Calculated properties

Calculations on Mo5Ge3 (space group I4/mcm) (r2SCAN structure) with r2SCAN + Boltzmann transport with a constant mean free path (remark: not checked against measurements) yield a transverse orbital magnetoresistance Δρ/ρ (averaged over three axes, with field times mean free path at 100 T nm) of 2.6 %, a transverse orbital magnetoresistance Δρ/ρ (averaged over three axes, with field times mean free path at 1000 T nm) of 61 %, a longitudinal orbital magnetoresistance Δρ/ρ (averaged over three axes, with field times mean free path at 100 T nm) of 1.5 % and a longitudinal orbital magnetoresistance Δρ/ρ (averaged over three axes, with field times mean free path at 1000 T nm) of 22 %.
Calculations on B2 PdLu (DFT-r2SCAN optimised crystal structure) with r2SCAN+SOC + Boltzmann transport with a constant mean free path (remark: not checked against measurements) yield a transverse orbital magnetoresistance Δρ/ρ (averaged over three axes, with field times mean free path at 100 T nm) of 0.36 %, a transverse orbital magnetoresistance Δρ/ρ (averaged over three axes, with field times mean free path at 1000 T nm) of 14 %, a longitudinal orbital magnetoresistance Δρ/ρ (averaged over three axes, with field times mean free path at 100 T nm) of 0.22 % and a longitudinal orbital magnetoresistance Δρ/ρ (averaged over three axes, with field times mean free path at 1000 T nm) of 8.2 %.
With LAK + Boltzmann transport with a constant mean free path, we obtain for Ni3Ti-type Pt$_{3}$Ti (DFT-r2SCAN optimised crystal structure) (remark: not checked against measurements) a transverse orbital magnetoresistance Δρ/ρ (averaged over three axes, with field times mean free path at 100 T nm) of 3.2 %, a transverse orbital magnetoresistance Δρ/ρ (averaged over three axes, with field times mean free path at 1000 T nm) of 93 %, a longitudinal orbital magnetoresistance Δρ/ρ (averaged over three axes, with field times mean free path at 100 T nm) of 0.74 % and a longitudinal orbital magnetoresistance Δρ/ρ (averaged over three axes, with field times mean free path at 1000 T nm) of 9.8 %.
Calculations on cubic Ir$_{2}$CuS$_{4}$ (DFT-r2SCAN optimised crystal structure) with PBEsol + Boltzmann transport with a constant mean free path (remark: not checked against measurements) yield a transverse orbital magnetoresistance Δρ/ρ (averaged over three axes, with field times mean free path at 100 T nm) of 1.2 %, a transverse orbital magnetoresistance Δρ/ρ (averaged over three axes, with field times mean free path at 1000 T nm) of 40 %, a longitudinal orbital magnetoresistance Δρ/ρ (averaged over three axes, with field times mean free path at 100 T nm) of 0.74 % and a longitudinal orbital magnetoresistance Δρ/ρ (averaged over three axes, with field times mean free path at 1000 T nm) of 19 %.
With r2SCAN + Boltzmann transport with a constant mean free path, we obtain for Sn$_{2}$Lu (space group Cmcm) (relaxed using the r2SCAN functional, c the shortest axis and b the longest) (remark: not checked against measurements) a transverse orbital magnetoresistance Δρ/ρ (averaged over three axes, with field times mean free path at 100 T nm) of 2.0 %, a transverse orbital magnetoresistance Δρ/ρ (averaged over three axes, with field times mean free path at 1000 T nm) of 48 %, a longitudinal orbital magnetoresistance Δρ/ρ (averaged over three axes, with field times mean free path at 100 T nm) of 1.1 % and a longitudinal orbital magnetoresistance Δρ/ρ (averaged over three axes, with field times mean free path at 1000 T nm) of 23 %.
With HSE06 + Boltzmann transport with a constant mean free path, we obtain for Sn$_{2}$Au$_{4}$K (space group I$\bar{4}$c2) (DFT-r2SCAN optimised crystal structure) (remark: not checked against measurements) a transverse orbital magnetoresistance Δρ/ρ (averaged over three axes, with field times mean free path at 100 T nm) of 5.0 %, a transverse orbital magnetoresistance Δρ/ρ (averaged over three axes, with field times mean free path at 1000 T nm) of 86 %, a longitudinal orbital magnetoresistance Δρ/ρ (averaged over three axes, with field times mean free path at 100 T nm) of 1.7 % and a longitudinal orbital magnetoresistance Δρ/ρ (averaged over three axes, with field times mean free path at 1000 T nm) of 24 %.
With PBEsol + Boltzmann transport with a constant mean free path, we obtain for InCa (space group I4/mmm) (DFT-r2SCAN optimised crystal structure) (remark: not checked against measurements) a transverse orbital magnetoresistance Δρ/ρ (averaged over three axes, with field times mean free path at 100 T nm) of 2.0 %, a transverse orbital magnetoresistance Δρ/ρ (averaged over three axes, with field times mean free path at 1000 T nm) of 38 %, a longitudinal orbital magnetoresistance Δρ/ρ (averaged over three axes, with field times mean free path at 100 T nm) of 0.89 % and a longitudinal orbital magnetoresistance Δρ/ρ (averaged over three axes, with field times mean free path at 1000 T nm) of 14 %.
With HSE06 + Boltzmann transport with a constant mean free path, we obtain for theta-Ni$_{2}$Si (DFT-r2SCAN optimised crystal structure) (remark: not checked against measurements; the lattice has imaginary phonons at 295 K in one or more functionals) a transverse orbital magnetoresistance Δρ/ρ (averaged over three axes, with field times mean free path at 100 T nm) of 0.86 %, a transverse orbital magnetoresistance Δρ/ρ (averaged over three axes, with field times mean free path at 1000 T nm) of 18 %, a longitudinal orbital magnetoresistance Δρ/ρ (averaged over three axes, with field times mean free path at 100 T nm) of 0.39 % and a longitudinal orbital magnetoresistance Δρ/ρ (averaged over three axes, with field times mean free path at 1000 T nm) of 8.1 %.
With r2SCAN+SOC + Boltzmann transport with a constant mean free path, we obtain for beta-MoB (space group Cmcm) (relaxed using the r2SCAN functional, c the shortest axis and b the longest) (remark: not checked against measurements) a transverse orbital magnetoresistance Δρ/ρ (averaged over three axes, with field times mean free path at 100 T nm) of 0.77 %, a transverse orbital magnetoresistance Δρ/ρ (averaged over three axes, with field times mean free path at 1000 T nm) of 25 %, a longitudinal orbital magnetoresistance Δρ/ρ (averaged over three axes, with field times mean free path at 100 T nm) of 0.42 % and a longitudinal orbital magnetoresistance Δρ/ρ (averaged over three axes, with field times mean free path at 1000 T nm) of 15 %.
Calculations on L12 Ni$_{3}$Ge (DFT-r2SCAN optimised crystal structure) with HSE06 + Boltzmann transport with a constant mean free path (remark: not checked against measurements) yield a transverse orbital magnetoresistance Δρ/ρ (averaged over three axes, with field times mean free path at 100 T nm) of 1.1 %, a transverse orbital magnetoresistance Δρ/ρ (averaged over three axes, with field times mean free path at 1000 T nm) of 41 %, a longitudinal orbital magnetoresistance Δρ/ρ (averaged over three axes, with field times mean free path at 100 T nm) of 0.25 % and a longitudinal orbital magnetoresistance Δρ/ρ (averaged over three axes, with field times mean free path at 1000 T nm) of 3.8 %.
Calculations on LuNiBC (space group P4/nmm) (r2SCAN structure) with HSE06 + Boltzmann transport with a constant mean free path (remark: not checked against measurements) yield a transverse orbital magnetoresistance Δρ/ρ (averaged over three axes, with field times mean free path at 100 T nm) of 0.31 %, a transverse orbital magnetoresistance Δρ/ρ (averaged over three axes, with field times mean free path at 1000 T nm) of 14 %, a longitudinal orbital magnetoresistance Δρ/ρ (averaged over three axes, with field times mean free path at 100 T nm) of 0.049 % and a longitudinal orbital magnetoresistance Δρ/ρ (averaged over three axes, with field times mean free path at 1000 T nm) of 1.5 %.
Calculations on LuNiGa (space group Pnma) (r2SCAN structure, axes b < a < c) with HSE06 + Boltzmann transport with a constant mean free path (remark: not checked against measurements) yield a transverse orbital magnetoresistance Δρ/ρ (averaged over three axes, with field times mean free path at 100 T nm) of 2.1 %, a transverse orbital magnetoresistance Δρ/ρ (averaged over three axes, with field times mean free path at 1000 T nm) of 44 %, a longitudinal orbital magnetoresistance Δρ/ρ (averaged over three axes, with field times mean free path at 100 T nm) of 1.2 % and a longitudinal orbital magnetoresistance Δρ/ρ (averaged over three axes, with field times mean free path at 1000 T nm) of 22 %.
With r2SCAN + Boltzmann transport with a constant mean free path, we obtain for ZrNi2Al5 (space group I4/mmm) (r2SCAN structure) (remark: not checked against measurements) a transverse orbital magnetoresistance Δρ/ρ (averaged over three axes, with field times mean free path at 100 T nm) of 1.5 %, a transverse orbital magnetoresistance Δρ/ρ (averaged over three axes, with field times mean free path at 1000 T nm) of 43 %, a longitudinal orbital magnetoresistance Δρ/ρ (averaged over three axes, with field times mean free path at 100 T nm) of 0.56 % and a longitudinal orbital magnetoresistance Δρ/ρ (averaged over three axes, with field times mean free path at 1000 T nm) of 16 %.
Calculations on MgLaSi$_{2}$ (space group I4$_{1}$/amd) (DFT-r2SCAN optimised crystal structure) with HSE06 + Boltzmann transport with a constant mean free path (remark: not checked against measurements) yield a transverse orbital magnetoresistance Δρ/ρ (averaged over three axes, with field times mean free path at 100 T nm) of 3.5 %, a transverse orbital magnetoresistance Δρ/ρ (averaged over three axes, with field times mean free path at 1000 T nm) of 68 %, a longitudinal orbital magnetoresistance Δρ/ρ (averaged over three axes, with field times mean free path at 100 T nm) of 1.3 % and a longitudinal orbital magnetoresistance Δρ/ρ (averaged over three axes, with field times mean free path at 1000 T nm) of 15 %.
Calculations on Cd$_{2}$Ba$_{3}$Sb$_{4}$ (space group C2/m) (r2SCAN-relaxed structure, b < c < a) with HSE06 + Boltzmann transport with a constant mean free path (remark: not checked against measurements; without dispersion, so weakly bound layers or chains may lie too far apart; its Fermi surface is small, so slight doping could change this greatly; this method found a gap on its coarse mesh, which may be false) yield a transverse orbital magnetoresistance Δρ/ρ (averaged over three axes, with field times mean free path at 100 T nm) of 8.5 %, a transverse orbital magnetoresistance Δρ/ρ (averaged over three axes, with field times mean free path at 1000 T nm) of 210 %, a longitudinal orbital magnetoresistance Δρ/ρ (averaged over three axes, with field times mean free path at 100 T nm) of 4.8 % and a longitudinal orbital magnetoresistance Δρ/ρ (averaged over three axes, with field times mean free path at 1000 T nm) of 48 %.
With LAK + Boltzmann transport with a constant mean free path, we obtain for 6R-CaSi2 (space group R-3m) (r2SCAN structure) (remark: not checked against measurements) a transverse orbital magnetoresistance Δρ/ρ (averaged over three axes, with field times mean free path at 100 T nm) of 0.60 %, a transverse orbital magnetoresistance Δρ/ρ (averaged over three axes, with field times mean free path at 1000 T nm) of 34 %, a longitudinal orbital magnetoresistance Δρ/ρ (averaged over three axes, with field times mean free path at 100 T nm) of 0.13 % and a longitudinal orbital magnetoresistance Δρ/ρ (averaged over three axes, with field times mean free path at 1000 T nm) of 3.4 %.